Calculated properties

According to r2SCAN meta-GGA, Fe3Co2Pt4 (C2/m) has a Fermi-level density of states g(EF) in the presence of SOC of 0.47 per eV per atom and a SOC-corrected cohesive energy of 5.09 eV/atom.

At the r2SCAN meta-GGA level, Ti5SnSi2 (I4/mcm) shows a Fermi-level density of states g(EF) in the presence of SOC of 0.76 per eV per atom.

According to r2SCAN+rVV10, Pd2RuTe6 (Pnnm) has a Fermi-level density of states g(EF) in the presence of SOC of 0.36 per eV per atom.

According to r2SCAN+rVV10, AgSn2Sb (R-3m) has a Fermi-level density of states g(EF) in the presence of SOC of 0.39 per eV per atom.